| formula | symmetry | functional | remark | VRH shear modulus G [GPa] | modulus of elasticity (Hill average) [GPa] | second-order elastic constant C<sub>11</sub> [GPa] | second-order elastic constant C<sub>12</sub> [GPa] | second-order elastic constant C<sub>13</sub> [GPa] | second-order elastic constant C<sub>33</sub> [GPa] |
|---|---|---|---|---|---|---|---|---|---|
| Lu<sub>2</sub>Zr<sub>2</sub>Ag | I4/mmm | SevenNet-0 (machine-learned potential) | doubtful: it relaxed to a cell whose proportions differ from the given one's by over 8% | 9.73 | 27.67 | 90.78 | 57.53 | 60.46 | 55.22 |